Calculated properties

| crystal | symmetry | case | method | remark | result |
|---|---|---|---|---|---|
| Zr5Zn2Al | I4/mmm | - | r²SCAN+SOC | - | average DOS within approximately ±0.2 eV of the Fermi level 0.825 states/eV per atom |
| orthorhombic InGaP2 | Cmmm | - | r2SCAN | - | average DOS within approximately ±0.2 eV of the Fermi level 0.345 states/eV per atom |
| Sc3Au2Zn2Ge2 | Cm | - | r2SCAN | - | average DOS within approximately ±0.2 eV of the Fermi level 0.528 states/eV per atom; GH 46.48 GPa; E_VRH 120.9 GPa; νH 0.301; longitudinal sound velocity vl (polycrystalline) 4.444 km/s; transverse sound velocity vt of the polycrystalline aggregate 2.372 km/s |
| monoclinic SnPt2STe4Se | Cm | +1.5% shear strain between [001] and [010] | LDA | - | average DOS within approximately ±0.2 eV of the Fermi level 0.210 states/eV per atom |
| tetragonal TaCo4Ga3 | I4/mmm | - | PBEsol | - | average DOS within approximately ±0.2 eV of the Fermi level 0.400 states/eV per atom; spin polarization near the Fermi level 35.46 %; largest atomic spin magnetic moment 0.600 μB; magneto-crystalline anisotropy energy per atom (positive values indicate an easy axis) 0.034 meV/atom; MAE density (easy axis if positive) 0.449 MJ/m³; μ_orb of the most magnetic element 0.022 μB |
| tetragonal aluminum(I) oxide | I4_1/amd | on the lattice of Sc2O | PBEsol | - | average DOS within approximately ±0.2 eV of the Fermi level 0.312 states/eV per atom |
| tetragonal EuPtGe3 | I4mm | +0.75% shear strain between [100] and [001] | r2SCAN | - | average DOS within approximately ±0.2 eV of the Fermi level 0.561 states/eV per atom; spin polarization near the Fermi level 45.71 %; largest atomic spin magnetic moment 6.469 μB |
| LaTiPt2Ge2 | P-3m1 | - | BEEF-vdW | - | average DOS within approximately ±0.2 eV of the Fermi level 0.712 states/eV per atom |
| tetragonal BaYMn4P4 | P4/mmm | at 1.5 GPa | r2SCAN | - | average DOS within approximately ±0.2 eV of the Fermi level 0.384 states/eV per atom; spin polarization near the Fermi level -7.00 %; largest atomic spin magnetic moment 2.092 μB |
| rhombohedral Ge2MnTe4 | R-3m | - | vdW-DF-cx | - | average DOS within approximately ±0.2 eV of the Fermi level 0.419 states/eV per atom; spin polarization near the Fermi level 65.16 %; largest atomic spin magnetic moment 3.755 μB |
| MgSc2Fe | P4/mmm | +2% biaxial strain in the (001) plane, other dimensions held | PBEsol | - | average DOS within approximately ±0.2 eV of the Fermi level 0.486 states/eV per atom; ΔE vs. the undeformed cell 9.024 meV/atom; average in-plane stress (tensile positive) 3.668 GPa |
| tetragonal Hf3ScBi2 | P-4m2 | - | r2SCAN | - | average DOS within approximately ±0.2 eV of the Fermi level 0.857 states/eV per atom |
| cubic Cs2NaTiCl6 | Fm-3m | at 6 GPa | PBEsol | doubtful: the average over energy may be far from the value at the Fermi level itself, and can even change the other way | average DOS within approximately ±0.2 eV of the Fermi level 0.625 states/eV per atom |
| rhombohedral Ti4IrNi3 | R-3m | - | WC | - | average DOS within approximately ±0.2 eV of the Fermi level 1.259 states/eV per atom |
| tetragonal TaIr3Al2 | P4/mmm | - | SG4 | - | average DOS within approximately ±0.2 eV of the Fermi level 0.269 states/eV per atom; GH 145.2 GPa; E_VRH 369.7 GPa; C11 476.4 GPa; C12 148.7 GPa; C13 192.6 GPa |
| rhombohedral Ta2Nb2VC5 | R3m | - | vdW-DF-C09 | - | average DOS within approximately ±0.2 eV of the Fermi level 0.390 states/eV per atom |
| tetragonal TaAl | P4/mmm | on the lattice of TaRu | r2SCAN | - | average DOS within approximately ±0.2 eV of the Fermi level 0.639 states/eV per atom; average Fermi velocity 5.565 10⁵ m/s |
| orthorhombic Fe5BiSe4 | Immm | - | PBEsol | not the ground state; doubtful: it relaxed to a cell whose proportions differ from the given one's by over 8% | average DOS within approximately ±0.2 eV of the Fermi level 1.454 states/eV per atom; spin polarization near the Fermi level -68.81 %; largest atomic spin magnetic moment 2.832 μB |
| tetragonal HfCo2Ni2Ga3 | P-4m2 | - | PBEsol | - | average DOS within approximately ±0.2 eV of the Fermi level 0.781 states/eV per atom |
| cubic Ir7Sb | Fm-3m | - | PBEsol | - | average DOS within approximately ±0.2 eV of the Fermi level 0.779 states/eV per atom; GH 172.8 GPa; E_VRH 442.6 GPa; C11 519.8 GPa; C12 244.9 GPa; C44 201.3 GPa |
| tetragonal URhGa5 | P4/mmm | +2.4% uniaxial strain along [100] | HSE06 | - | average DOS within approximately ±0.2 eV of the Fermi level 0.408 states/eV per atom; ΔE vs. the undeformed cell 4.214 meV/atom; tension-positive uniaxial stress 3.986 GPa |
| trigonal Cs2TaBr6 | P-3m1 | - | PBEsol+SOC | - | average DOS within approximately ±0.2 eV of the Fermi level 0.924 states/eV per atom |
| tetragonal Sc5PdAl4 | P4/mmm | - | AM05 | doubtful | average DOS within approximately ±0.2 eV of the Fermi level 0.409 states/eV per atom |
| monoclinic In2BiSb | P2_1/m | +1.5% biaxial strain in the (100) plane, other dimensions held | MS-PBEl | doubtful | average DOS within approximately ±0.2 eV of the Fermi level 0.333 states/eV per atom |